DFT (PBEsol) gives Li₃Al₂Bi₂ (C2/m, monoclinic) a mean distance d_avg of the 5 nearest atoms from the Al site of 2.795 angstrom.